Computed values

Crystal  System  Method  Remark  Mean length of the stretching bonds [Å]  Cartesian force constant between the bond's two atoms (along the bond) [eV/Å²]  Share of the named motion in the band [%]
α-quartz SiO2(0001) with 9.7 geminal silanols per nm²  band of the Si-O stretch of OH bonded to Si (mixed with the antisymmetric Si-O stretch of OH bonded to Si; the higher in wavenumber of 2 such; 3 modes per cell) at the reacting site after the step O-H* + HfCl4 → O-HfCl3* + HCl, 1.4 nm² cell  r2SCAN+rVV10  the product may have lower forms  1.611  28.5  50